Calculated properties

AgAl2Co2 (No. 12) | DFT (PBEsol) | total magnetic moment per atom 0.50 Bohr magnetons per atom
In2Ga3P3S3 (Pmm2) | r2SCAN meta-GGA | conduction-band effective mass 0.18 mₑ
ordered In0.125Ga0.875As (No. 160) | r2SCAN meta-GGA | E_f -0.44 eV per atom
O6PtSr2Te (No. 12) | DFT (PBEsol) | conduction-band effective mass 0.71 mₑ
CHfTi (No. 69), lattice fixed to that of HfMoC | DFT (PBEsol) | ⟨d_NN⟩ 2.391 Å | average distance from the Ti site to its 4 nearest neighbors 2.385 Å
GaLiS4Zn2 (No. 121) | HSE06 hybrid DFT | calculated lowest direct bandgap 3.714 eV | harmonic mean of the directional hole effective masses 0.583 mₑ
InCl2Br (C2/m), +1.5% shear strain between [010] and [001] | HSE06+D3 | calculated electronic band gap 4.35 eV
In2O3 (No. 12) | DFT (PBEsol) | lowest zone-centre optic mode frequency (negative when imaginary) 63.56 cm⁻¹